DFT results

Q: What does r2SCAN meta-GGA give for Al3 Ga1 La4 [Pmm2]?
A: The stiffness matrix element C11 is 90.6 GPa, the stiffness matrix element C12 is 23.8 GPa, the stiffness matrix element C13 is 26.1 GPa, the stiffness matrix element C22 is 70.8 GPa, the stiffness matrix element C23 is 30.8 GPa and the stiffness matrix element C33 is 76.8 GPa.

Task: estimate the r2SCAN meta-GGA result for Na2Mg5(PO4)4 [P-1].
Answer: stiffness matrix element C45 7.9 GPa, stiffness matrix element C46 -2.8 GPa and stiffness matrix element C56 10.5 GPa